Simulation summary

We ran r2SCAN meta-GGA on MgPd2In [Cmcm] and found that its wavelength (dip in reflectance) is 410 nm and its reflectance (dip in reflectance) is 33 %.